Computed values

crystal; symmetry; case; method; remark; result
bixbyite In2O3; -; technetium dopant on an indium site, in its lowest form at each charge; DD-r2SCAN; "the supercell may bias an open shell's anisotropy; not checked against measurements"; "lowest eigenvalue of the elastic dipole tensor in charge state +3, with the Fermi level at the VBM (positive for lattice expansion) -0.3 eV; second-largest principal value of the elastic dipole tensor Pij at q = +3 with the Fermi level at the valence band edge (positive sign for expansion) 0.9 eV; most positive principal value of the elastic dipole tensor for charge state +3, Fermi level pinned at the VBM (positive for an expansive defect) 2.3 eV"
gas-phase ligand exchange Rh(MeCp)(chd) + AlH3 → RhH(chd) + AlH2(MeCp); -; chd: 1,3-cyclohexadiene; ωB97X-D3(BJ); -; "new Rh–H bond length in the first product 1.60 Å; Mayer bond index for the Rh-H bond formed in the first product 0.90; Hirshfeld stockholder charge on the first product's rhodium atom 0.22 e; Al-C bond length in the second product (bond formed by the reaction) 2.22 Å; Mayer bond order (MBO) of the newly formed Al–C bond in the second product 1.86; Hirshfeld charge on Al in the second product 0.39 e"
reaction Ti(N(CH3)2)Cl* → TiCl* + N(CH3)2* on Si-terminated C49-TiSi2(021) (axes a < c < b); -; -; rev-vdW-DF2; -; "Ti-N separation at the saddle point for the dissociating bond 3.05 Å; imaginary frequency of the transition state (magnitude, rigid slab) 38 cm⁻¹; net atomic Bader charges summed over the adsorbate in the transition state 0.02 e; ZPE correction to Ea,fwd -0.02 eV"
monoclinic ZrO2(-111), hydroxylated (4.5 bridging OH per nm²); -; reaction O-H* + HfCp(NMe2)3 → O-Hf(C5H5)(NMe2)2* + HNMe2 (HfCp(NMe2)3 = (cyclopentadienyl)tris(dimethylamido)hafnium), 1.33 nm² cell, gas at 10 Pa; transition-state theory on rev-vdW-DF2//r2SCAN+rVV10; "this method missed its lab check on sticking probabilities; a lower, reacted state exists; includes a rearrangement of the surface"; "log10(net TOF / s⁻¹) at 150 °C, without competing reactions 3.4; log10(net TOF / s⁻¹) at 250 °C, without competing reactions 1.7; log10(net TOF / s⁻¹) at 350 °C, without competing reactions 0.5; log10(net TOF / s⁻¹) at 450 °C, without competing reactions -0.3"
single Nb adatom on D022-Al3Nb(001) with Al termination; -; ideal cut, lowest-energy termination; PBEsol + transition-state theory with r2SCAN vibrations; "the same calculation in r2SCAN missed its lab check on pure metals' adatoms; its lowest form is Nb on Al's site plus Al adatom; this ideal face wouldn't be stable in equilibrium"; "log₁₀(Dd / cm² s⁻¹) at 300 °C -25.8; base-10 logarithm of the surface mass-transport coefficient δD in cm³ s⁻¹ at 100 °C, stoichiometric material -62.7; base-10 logarithm of the surface mass-transport coefficient δD in cm³ s⁻¹ at 300 °C, stoichiometric material -44.8; base-10 logarithm of the surface mass-transport coefficient δD in cm³ s⁻¹ at 400 °C, stoichiometric material -39.8"
InGaZnO4 (amorphous); -; "Zn atom (neighbours O at 1.92, 2.08 and 2.13 Å; H at 1.63 Å; nearest metal Ga at 3.14 Å; 1.63 Å from the defect) at interstitial H (charge -1; as H on metal; nearest metals Zn at 1.6 Å, Ga at 1.9 Å, Zn at 2.7 Å, Zn at 3.0 Å and Zn at 3.6 Å)"; LAK ΔSCF on r2SCAN geometries; "not checked against measurements; a learned potential made the glass; usually not the lowest form at this charge; without the cell's charged background, about 0.2 eV higher per unit of positive charge"; Zn 2p binding energy relative to the average for zinc in the defect-free film 0.05 eV
C; Fd-3m; Ag on C's site; r²SCAN; this charge state isn't settled; "Ag–C nearest-neighbour bond length for charge +1 1.88 Å; off-center displacement of Ag (charge state +1) 0.05 Å"
a-InGaZnO (In:Ga:Zn = 2:3:1); -; O atom (neighbours Ga at 1.90 Å (which has 5 O), Ga at 1.99 Å (5 O), In at 2.22 Å (6 O), In at 2.37 Å (6 O)), defect-free, quenched sample 2; r²SCAN; "not checked against measurements; a learned potential made the glass"; initial-state O 1s binding energy relative to the average for oxygen in the defect-free film 0.64 eV
an adlayer of acac on Co/Si-terminated CoSi(100); -; 1.56 nm² cell, acac: acetylacetonate; rev-vdW-DF2; not checked against measurements; Ē_f per adsorbate (θ = 5.1 nm⁻², zero of energy: CH4(g), H2O(g), H2(g)) 5.14 eV
HgTaS2; R-3m, #166; r2SCAN structure; HSE; "without dispersion, so weakly bound layers or chains may lie too far apart; the lattice has imaginary phonons at 295 K in one or more functionals"; Fermi velocity averaged over the Fermi surface 7.03 ×10⁵ m/s
the gas-phase ion-pair formation e⁻ + AlH2Br → AlHBr⁺ + H⁻ + e⁻; -; -; ωB97M-V//ωB97X-D3(BJ); not checked against measurements; thermochemical threshold at 0 K 10.02 eV
Ir; Fm-3m, #225; cobalt substitutional; GGA-PBEsol; -; on-site magnetic moment of the Co point defect, component along the net moment of the supercell 1.21 μB